Calculated properties

r2SCAN meta-GGA gives the (0001) surface of Ti3Mo2 in R-3m (18.3 Å film) a surface energy γ of 2.45 J/m².